Computed values

## Ta3WBC3 (space group Cmcm), wavelength: 633, thickness: 10
r2SCAN+rVV10 results
reflectance at 633 nm: 57 %
quasi-static Q_LSPR (−ε1/ε2) at 633 nm: 0.61
CIELAB lightness: 72
a* (CIE 1976 L*a*b*): 10
b* color value (+ yellow, − blue): 1
C* value in CIELAB colour space: 10

## V₅Te₄ (space group C2/m, #12), wavelength: 633, thickness: 10
DFT (r2SCAN) results
reflectance at 633 nm: 38 %
quasi-static Q_LSPR (−ε1/ε2) at 633 nm: 0.00
CIELAB lightness: 68
a* (CIE 1976 L*a*b*): 0.00
b* color value (+ yellow, − blue): -1
C* value in CIELAB colour space: 1

## TaNCl (space group P2₁/m, #11), wavelength: 633, thickness: 10
DFT (r2SCAN) results
reflectance at 633 nm: 29 %
quasi-static Q_LSPR (−ε1/ε2) at 633 nm: 0.00
CIELAB lightness: 62
a* (CIE 1976 L*a*b*): -1
b* color value (+ yellow, − blue): -1
C* value in CIELAB colour space: 1